compound & symmetry & functional & volume [Å^3/atom] \\
\hline
RuAu5 & C2/m & HSE06 & 16.8 \\
Cu$_{2}$HfP$_{2}$ & #164 & TM & 14.8 \\